DFT results

According to optB88-vdW, tetragonal Hf₅Te₄ in I4/m has a density of states N(E) averaged over approximately EF ± 0.4 eV of 0.583 states/eV per atom.

At the OFR2 level, Co8Al3B in P422 shows a density of states N(E) averaged over approximately EF ± 0.4 eV of 0.972 states/eV per atom, a degree of spin polarisation around EF of -60.04 % and a maximum local spin moment of 1.293 μ_B.

According to GGA-PBEsol, BeCd3Te4 in I-42m has a bulk modulus B of 46 GPa.

According to optB86b-vdW, a neutral Cd vacancy (next to 2 S, 1 Se and 1 Te) in Cd6S2Se3Te in P31m (36-atom cell) (remark: doubtful: the moment doesn't fit the electron count, so bands are partly filled on this k-mesh) has a total spin magnetic moment of the cell of 0.991 μ_B and a maximum local spin moment of 0.260 μ_B.

At the GGA-PBEsol level, orthorhombic Sn₃In₅Au₂Cu₂ in Fmm2 shows a density of states N(E) averaged over approximately EF ± 0.4 eV of 0.335 states/eV per atom and an E_mix (ref. Au₄In₅Sn₃ and Cu₄In₅Sn₃, both I4̄2m) of 6.881 meV/atom.

According to MS0, a neutral tin-on-lead antisite (Sn(Pb)) (site 4 of 4) in triclinic ordered Pb₄SnS₂.₅Se₂.₅ in P1̄ (calculated in a cell of 40 atoms) has a theoretical gap between the highest occupied and lowest unoccupied levels of 0.110 eV.

At the HSE level, a chlorine substitutional on carbon (Cl(C)) (site 2 of 3) in rhombohedral Ti₈C₅ in R3̄m (doped with 5% chlorine) shows a density of states N(E) averaged over approximately EF ± 0.4 eV of 0.323 states/eV per atom.

According to optPBE-vdW, the (101) face of tetragonal Co₂Rh in P4/nmm (10.0 Å thick film) (remark: doubtful: it includes the strain energy of another functional's geometry) has a surface energy of 2.37 J m-2.

At the HSE level, a bismuth substitutional on germanium (Bi(Ge)) (site 2 of 3) in trigonal ordered Sn₀.₅Ge₀.₅Se in P3m1 (substituted fraction x = 1/9) shows a theoretical gap between the highest occupied and lowest unoccupied levels of 0.000 eV.

At the GGA-PBEsol level, the (10-10) surface of Y3Ni2AuIn3 in P-62m (19.5 Å film) shows an electron work function of 3.49 eV.

At the r2SCAN+D3(BJ)+SOC level, the (010) face of orthorhombic ordered Mg₀.₅Zn₀.₅Se in Pmc2₁ (21.3 Å thick film) (remark: doubtful: it includes the strain energy of another functional's geometry) shows a surface energy of 0.61 J m-2.

At the r²SCAN level, an indium substitutional on tin (In(Sn)) in monoclinic ordered Sn₀.₅Ge₀.₅SSe in P2₁/m (substituted fraction x = 1/4) (remark: doubtful: the moment doesn't fit the electron count, so bands are partly filled on this k-mesh) shows a total spin magnetic moment of the cell of 0.778 μ_B and a maximum local spin moment of 0.196 μ_B.

According to GGA-PBEsol, rhombohedral Al₇Ag₂La₂Ca in R3m has a density of states N(E) averaged over approximately EF ± 0.4 eV of 0.437 states/eV per atom and an E_mix (ref. Ca₃Ag₂Al₇ and La₃Ag₂Al₇, both R3̄m) of 4.628 meV/atom.

According to GGA-PBEsol, the (11-20) surface of Ge5S2Se2Te in R3m (7.8 Å film) has an IP of 4.84 eV.

At the PET-OMat-S (machine-learned potential) level, a neutral boron interstitial defect (Bᵢ) in orthorhombic NiPt₆Mg₅ in Immm (36-atom supercell, elemental reference states) shows an E_f of -0.50 eV.

At the GGA-PBEsol level, a neutral missing cobalt atom (v(Co)) (next to 1 Pd and 6 Te) in rhombohedral NiPdCo₂Te₆ in R3 (30-atom supercell, elemental reference states) shows an E_f of 0.21 eV.

At the GGA-PBEsol level, Fe substituting for Ru in RuIr3Co3 in P63/m (1 in 4) shows a density of states N(E) averaged over approximately EF ± 0.4 eV of 1.318 states/eV per atom, a degree of spin polarisation around EF of 6.39 % and a maximum local spin moment of 2.556 μ_B.

According to vdW-DF3-opt2, tetragonal Zn₃BN₃ in P4/mmm has a density of states N(E) averaged over approximately EF ± 0.4 eV of 0.060 states/eV per atom.

According to GGA-PBEsol, a neutral iron-on-strontium antisite (Fe(Sr)) in monoclinic Fe₂Sr₂LiN₃ in C2/c (32-atom supercell, elemental reference states) has an E_f of 3.75 eV.

At the r²SCAN level, the (112̄0) face of hexagonal RuMoNbC in P6̄m2 (4.5 Å thick film) shows an electron work function of 3.92 eV.

According to HSE, a neutral missing indium atom (v(In)) in hexagonal In₂PdY₆ in P6̄2m (calculated in a cell of 27 atoms) has a density of states N(E) averaged over approximately EF ± 0.4 eV of 1.041 states/eV per atom.

At the SevenNet-0 (machine-learned potential) level, a neutral oxygen interstitial defect (Oᵢ) in monoclinic Zn₁₁Sr₃ in C2/m (28-atom cell, Sr-rich growth conditions) shows an E_f of -3.36 eV.

According to MACE-MPA-0 (machine-learned potential), a tellurium substitutional on sulfur (Te(S)) (next to 2 Cu and 1 V) in orthorhombic VCu₂RbS₄ in Ama2 (substituted fraction x = 1/16) has a substitutional energy of 0.91 eV.

According to GGA-PBEsol, Au substituting for Ga in Ta2GaC MAX phase in P63/mmc (1 in 8) has a density of states N(E) averaged over approximately EF ± 0.4 eV of 0.361 states/eV per atom.

According to r²SCAN, hexagonal Sr₂Ba₃Sb₃ in P6₃/mcm has a cell length a of 9.936 Å and a lattice parameter c of 7.612 Å.

At the GGA-PBEsol level, an indium substitutional on magnesium (In(Mg)) (next to 8 Mg and 4 Sc) in tetragonal Sc₄Mg₅ in I4/mmm (doped with 5% indium) shows a density of states N(E) averaged over approximately EF ± 0.4 eV of 0.992 states/eV per atom.

According to r²SCAN, tetragonal WTa₄C₅ in I4/mmm has a theoretical bandgap of 0.00 eV.

According to optB88-vdW, 4H(a)-TaSe₂ has a density of states N(E) averaged over approximately EF ± 0.4 eV of 0.674 states/eV per atom.

At the optPBE-vdW level, monoclinic Cu₂Ir₇La₃ in C2/m shows a density of states N(E) averaged over approximately EF ± 0.4 eV of 0.716 states/eV per atom.

According to GGA-PBEsol, the (010) face of triclinic Co₄Ir₃ in P1̄ (10.4 Å thick film) has a theoretical bandgap of 0.00 eV.

At the TPSSh level, orthorhombic AuCs₂Sb in Cmcm shows a theoretical largest gap near EF of 1.771 eV and a theoretical gap between the highest occupied and lowest unoccupied levels of 1.771 eV.

At the PET-OMat-S (machine-learned potential) level, monoclinic ordered Ba₀.₅Sr₁.₅Zn in C2/m shows a lowest optical phonon frequency at Γ (imaginary shown as negative) of 23.74 cm^-1.